With r²SCAN-D4//ωB97X-D3(BJ), we obtain for the gas-phase dissociative electron attachment e⁻ + Ni(MeCp)H → NiH + MeCp⁻ (remark: not checked against measurements) a thermochemical threshold energy at 0 K of 1.52 eV.

Calculations on dissociative electron attachment to gas-phase Ge(GeH₃)Cl₃ yielding Cl⁻ and Ge(GeH₃)Cl₂ with B2GP-PLYP-D3(BJ)//ωB97X-D3(BJ) (remark: not checked against measurements) yield a thermochemical threshold energy at 0 K of 0.33 eV.

With PBE0-D3(BJ)//ωB97X-D3(BJ), we obtain for the gas-phase ion-pair formation e⁻ + WO2(NMe2) → WO2⁻ + NMe2⁺ + e⁻ (remark: not checked against measurements; a ground state's spin is unsure; the ion is taken intact, though it has a lower isomer) a thermochemical threshold energy at 0 K of 10.89 eV.

With B2GP-PLYP-D3(BJ)//ωB97X-D3(BJ), we obtain for the dissociative (e,2e) ionization of gas-phase PO₂(OH) to OH⁺ and neutral PO₂ (remark: not checked against measurements) a thermochemical threshold energy at 0 K of 17.37 eV.

Calculations on the gas-phase electron-impact dissociative ionization e + CHF₂CN → CHF₂⁺ + CN + 2e (parent molecule: difluoroacetonitrile) with CCSD(T)//ωB97X-D3(BJ) yield a thermochemical threshold energy at 0 K of 13.46 eV.

With r²SCAN-D4//ωB97X-D3(BJ), we obtain for the electron-induced heterolysis WCl₃(OH) → WCl₃⁺ + OH⁻ in the gas phase (remark: not checked against measurements; a ground state's spin is unsure) a thermochemical threshold energy at 0 K of 10.68 eV.

Calculations on the dissociative (e,2e) ionization of gas-phase AgCl(PH₃) to PH₃⁺ and neutral AgCl with r²SCAN-D4//ωB97X-D3(BJ) (remark: not checked against measurements) yield a thermochemical threshold energy at 0 K of 11.17 eV.

Calculations on Br atom elimination from MoBr₂ upon gas-phase electron capture to leave the MoBr⁻ anion with PBE0-D3(BJ)//ωB97X-D3(BJ) (remark: not checked against measurements) yield a thermochemical threshold energy at 0 K of 2.02 eV.